Calculated properties

## Eu3BN3 (space group P4/mmm)
r2SCAN results
D_calc: 7.58 g/cm³
E_compound − E_competing phases: -40 meV per atom
cohesive energy: 5.12 eV per atom
DOS at the Fermi level: 0.33 per eV per atom